AuClSe [P2$_1$/m]
functional: HSE06+D3
volume: 23 Å³/atom

AlCsF$_4$ [P4/nbm]
functional: DFT-PBE
density: 3.02 g/cm³
energy above competing phases: 27 meV/atom
cohesive energy: 4.78 eV/atom

S$_6$ScTb$_3$ [C2]
functional: hybrid DFT (HSE06)
remark: 4f levels left out
calculated least direct gap: 2.58 eV

Sc2CSe [R-3m]
functional: DFT (r2SCAN)
net moment: 0.0 μB/atom

Al$_2$I$_7$Na [Fdd2]
functional: DFT-PBE
energy of formation: -0.8 eV/atom

NaBaVO4 [P-1]
functional: a learned potential, harmonic, on a structure that the potential relaxed and DFT didn't
lowest optical phonon at Γ (negative if imaginary) by a learned potential: -29 cm⁻¹
highest phonon at Γ without the LO shift by a learned potential: 906 cm⁻¹
lowest phonon among the waves that double the cell (negative if imaginary) by a learned potential: -45 cm⁻¹
most imaginary phonon (negative, or 0 if there is none) by a learned potential: -45 cm⁻¹
top of the phonon spectrum by a learned potential: 970 cm⁻¹

orthorhombic FeLuO$_3$ [Pnma]
functional: r2SCANh
calculated band gap: 3.1 eV
lab value: optical gap 2.06 eV (orthorhombic perovskite, powder, direct-transition Tauc fit, UV-vis absorbance)

Pt$_3$WZn [Imm2], non-spin-polarized
functional: DFT (r2SCAN)
bulk modulus: 251 GPa